Computed values

HSE06 + spin-orbit coupling gives BaNiO3-type BaTiS3 an electron effective mass along the lightest direction of 0.19 m_0, a m_e* (heaviest direction) of 0.24 m_0, an electron density-of-states effective mass of 0.19 m_0, an effective density of states in the conduction band at room temperature of 2.1e+18 cm^-3, a hole effective mass m_h* of 0.73 m_0 and a m_h* in the lightest direction of 0.61 m_0.